G0W0@r2SCAN + r2SCAN relaxation energies gives the Ti(Y) defect in rhombohedral YOF (R3̄m, rhombohedral) (remark: less sure for a partly filled d or f shell; the host's gap may be too narrow; not converged with the cell's size; not checked against measurements) a (+/0) thermodynamic transition level above the valence band edge of 4.50 eV.
G0W0@r2SCAN + r2SCAN relaxation energies gives the Cu(Ti) defect in rutile TiO₂ (remark: less sure for a partly filled d or f shell; the host's gap is unsure; a doubtful quasiparticle; not converged with the cell's size; not checked against measurements) a (2-/3-) thermodynamic transition level above the valence band edge of 2.59 eV.
DD-r2SCAN predicts that a nearest-neighbor Vac(N)–Li(Ga) pair in wurtzite GaN (P6₃mc, hexagonal) (most favourable atomic arrangement for each defect charge) (remark: its two charges lie on unlike sites or axes; not checked against measurements) has a (+/-) thermodynamic transition level above the valence band edge of 1.45 eV, a d(ET − EV)/dp, +1/-1 level of -32 meV/GPa and a ∂(E_CBM − ε(+1/-1))/∂P of 70 meV/GPa.
DFT (r2SCAN) predicts that a nearest-neighbor Vac(O)–Vac(Mg) pair in MgO (Fm3̄m, cubic) (most favourable atomic arrangement for each defect charge) (remark: not checked against measurements) has a (0/-) thermodynamic transition level above the valence band edge of 3.00 eV, a d(ET − EV)/dp, 0/-1 level of -4 meV/GPa and a ∂(E_CBM − ε(0/-1))/∂P of 66 meV/GPa.
DD-RSH-CAM predicts that the P(Al) defect in YAG (Al₅Y₃O₁₂) (Ia3̄d, cubic) (24d Wyckoff site with 4 oxygen neighbors, average site–O distance 1.77 Å) (remark: the host's gap may be too wide) has a (2+/0) thermodynamic transition level above the valence band edge of 6.52 eV and a (2+/0) thermodynamic transition level below the conduction band edge of 1.57 eV.
DD-r2SCAN predicts that the C(B) defect in c-BN (most favourable atomic arrangement for each defect charge) (remark: not checked against measurements) has a (+/-) thermodynamic transition level above the valence band edge of 5.64 eV, a d(ET − EV)/dp, +1/-1 level of 15 meV/GPa and a ∂(E_CBM − ε(+1/-1))/∂P of -11 meV/GPa.
r2SCAN with HSE06 band edges predicts that Ag on Si's site in 3C-SiC (F-43m) (remark: less sure for a partly filled d or f shell) has a (0/-) thermodynamic transition level above the valence band edge of 1.77 eV and a (0/-) thermodynamic transition level below the conduction band edge of 0.45 eV.
In experiments on Ge (Fd-3m), the defect level above the valence band is 0.42 eV (for Mn, acceptor) and the defect level below the conduction band is 0.37 eV (for Mn, acceptor, Hall and photoconductivity). DFT (r2SCAN) gives the Mn(Ge) defect in diamond-cubic Ge (Fd3̄m, cubic) (M_tot = 3 μ_B at q = 0, M_tot = 4 μ_B at q = -1) (remark: may be a broken-symmetry spin state; depends on the cell's size; this method missed its lab check) a (0/-) thermodynamic transition level above the valence band edge of 0.18 eV and a (0/-) thermodynamic transition level below the conduction band edge of 0.27 eV.
r2SCAN with HSE06 band edges predicts that the P(Hf) defect in ZrHfO₄ (P2₁, monoclinic) (ordered phase of the alloy) (remark: the host's gap may be too narrow; this method missed its lab check) has a (+/-) thermodynamic transition level above the valence band edge of 3.28 eV and a (+/-) thermodynamic transition level below the conduction band edge of 2.43 eV.
DD-r2SCAN predicts that a nearest-neighbor Oᵢ–O(N) pair in β-Si₃N₄ (most favourable atomic arrangement for each defect charge) (remark: its two charges lie on unlike sites or axes; not checked against measurements) has a (-/3-) thermodynamic transition level above the valence band edge of 6.30 eV, a d(ET − EV)/dp, -1/-3 level of 11 meV/GPa and a ∂(E_CBM − ε(-1/-3))/∂P of 3 meV/GPa.
hybrid DFT (HSE06) gives the Nb(Si) defect in zinc-blende SiGe (F4̄3m, cubic) (alloy with ordered site occupancy, spin-only moment 1 μ_B at charge state 0, 2 μ_B at charge state -1) a (0/-) thermodynamic transition level above the valence band edge of 0.45 eV and a (0/-) thermodynamic transition level below the conduction band edge of 0.64 eV.
DD-RSH-CAM gives the Pt(Zr) defect in ferroelectric orthorhombic ZrO₂ (remark: spin-orbit coupling matters here, and is left out; less sure for a partly filled d or f shell; the carriers may be the host's own; a charge may not be stable) a (2+/+) thermodynamic transition level above the valence band edge of 1.04 eV and a (2+/+) thermodynamic transition level below the conduction band edge of 5.43 eV.
DFT (r2SCAN) predicts that a vacancy of As next to interstitial H in CuAu-I ordered InGaAs2 (P-4m2) (an ordered alloy, in its lowest form at each charge) (remark: not checked against measurements) has a (2+/0) thermodynamic transition level above the valence band edge of 0.10 eV, a d(ET − EV)/dp, +2/0 level of -58 meV/GPa and a ∂(E_CBM − ε(+2/0))/∂P of 154 meV/GPa.
DFT (r2SCAN) predicts that a nearest-neighbor Vac(Al)–Be(Al) pair in wurtzite AlN (P6₃mc, hexagonal) (M_tot = 1 μ_B at q = -1, M_tot = 0 μ_B at q = -2) (remark: the spin is unsure; may be a broken-symmetry spin state; the pair isn't bound at some charges; this method missed its lab check) has a (-/2-) thermodynamic transition level above the valence band edge of 1.80 eV and a (-/2-) thermodynamic transition level below the conduction band edge of 3.11 eV.
HISS gives Rh on Zn's site in wurtzite ZnO (P63mc) (net spin 2 μB at charge +1 and 3 μB at charge 0) (remark: this method missed its lab check) a (+/0) thermodynamic transition level above the valence band edge of 1.68 eV and a (+/0) thermodynamic transition level below the conduction band edge of 1.78 eV.
r2SCAN+rVV10 gives an adatom of Cu on free-standing monolayer 1T-HfS2 (remark: a shallow level, mostly set by the cell's size; depends on the cell's size; such values missed their lab check) a (+/0) thermodynamic transition level above the valence band edge of 1.37 eV, a (+/0) thermodynamic transition level below the conduction band edge of 0.26 eV and a defect level ε(+1/0) with respect to the vacuum level of -5.34 eV.